Simulation summary

[r²SCAN] KCoIrSe3 [P2_1/m]: electron effective mass m* = 7.90 m0
[r²SCAN] Hf3PdCu2Al3 [P-62m]: 3p-projected electron count per Al site in the occupied bands = 2.5, DOS-weighted average of E − EF over occupied Al 3p states = -3.07 eV